First-principles data

Compound & Space group & Case & Method & Remark & Result \\
\hline
zinc monoxide & P63mc & interstitial Li atom & HSE06 hybrid DFT & - & trap level Et − Ev (+/0) 2.41 eV; trap depth Ec − Et (+/0) 0.03 eV \\
Sr2NbN3 & C2/c & C replacing N, atomic position 4e: 0, 0.59, 0.25 & HSE06 hybrid DFT & - & trap level Et − Ev (3+/2+) 0.90 eV; trap depth Ec − Et (3+/2+) 2.46 eV \\
Ag2Al2Te3S & C2 & Mg replacing Al & r2SCAN+rVV10 with HSE06 band edges & - & trap level Et − Ev (0/-) 0.08 eV; trap depth Ec − Et (0/-) 2.07 eV \\
BaLa2PtO5 & P4/mbm & Pt vacancy defect & r2SCAN with HSE06 band edges & further charges may be stable & trap level Et − Ev (2+/-) 0.14 eV; trap depth Ec − Et (2+/-) 3.53 eV; trap level Et − Ev (-/2-) 0.56 eV; trap depth Ec − Et (-/2-) 3.11 eV \\